CaY5 (Amm2); r2SCAN; stiffness coefficient c11 67.5 GPa; stiffness coefficient c12 15.1 GPa; stiffness coefficient c13 15.3 GPa; stiffness coefficient c22 75.8 GPa; stiffness coefficient c23 26.5 GPa; stiffness coefficient c33 73.5 GPa